Computed values

## AuTh in Cmcm, No. 63, (001) biaxial strain, ε∥ = +3%, ε⊥ = 0
r2SCAN+D4 results
mean density of states in a window of roughly ±0.2 eV centred on EF: 1.114 states/eV per atom
⟨vF⟩: 3.191 10⁵ m/s

## Si2Ti in Cmcm, No. 63, at the lattice parameters of HfSi2
DFT-r2SCAN results
mean density of states in a window of roughly ±0.2 eV centred on EF: 0.283 states/eV per atom

## Ba2CaReS6 in I4/m, No. 87, -3% axial strain along [001] at fixed cross-section
DFT-PBEsol results
mean density of states in a window of roughly ±0.2 eV centred on EF: 0.467 states/eV per atom
total energy per atom referenced to zero strain: 8.357 meV atom⁻¹
σ_uniaxial (tensile > 0): -3.728 GPa

## NbRu2Al in P4/mmm, +4.5% shear strain between [110] and [001]
revPBE results
mean density of states in a window of roughly ±0.2 eV centred on EF: 0.327 states/eV per atom
⟨vF⟩: 3.990 10⁵ m/s
total energy per atom referenced to zero strain: 9.248 meV atom⁻¹
σ_shear: 4.383 GPa

## Al2Ga in I4/mmm, No. 139, +1.6% uniaxial strain parallel to [100]
AM05 results
remark: doubtful: the k-mesh, or the interpolation on it, may be too coarse
mean density of states in a window of roughly ±0.2 eV centred on EF: 0.358 states/eV per atom
⟨vF⟩: 13.12 10⁵ m/s

## Bi3Ga2SbTl2 in Pm, No. 6, -1.2% biaxial strain parallel to (001)
WC results
mean density of states in a window of roughly ±0.2 eV centred on EF: 0.471 states/eV per atom

## Al2C2Cd3Pb3 in P-6m2, No. 187, P = 3 GPa
DFT-r2SCAN results
mean density of states in a window of roughly ±0.2 eV centred on EF: 0.413 states/eV per atom

## SeTeZr in P-6m2, No. 187, +2% uniaxial strain parallel to [11-20]
DFT-PBE results
remark: doubtful
mean density of states in a window of roughly ±0.2 eV centred on EF: 0.382 states/eV per atom

## CoGe2Pt2 in Amm2, No. 38, P = 2.5 GPa
DFT-PBE results
mean density of states in a window of roughly ±0.2 eV centred on EF: 0.534 states/eV per atom

## CuO in P4_2/mmc, No. 131, +1% biaxial strain parallel to (001)
PBE+D3(BJ) results
mean density of states in a window of roughly ±0.2 eV centred on EF: 0.560 states/eV per atom
⟨vF⟩: 2.939 10⁵ m/s

## B2 TiCo in Pm-3m
DFT-PBEsol results
remark: doubtful
mean density of states in a window of roughly ±0.2 eV centred on EF: 1.383 states/eV per atom
⟨vF⟩: 3.135 10⁵ m/s

## CGeMn3 in Pm-3m, No. 221
LDA (VWN) results
mean density of states in a window of roughly ±0.2 eV centred on EF: 0.695 states/eV per atom
spin polarisation in the vicinity of the Fermi level: -37.09 %
largest on-site spin moment: 0.936 μ_B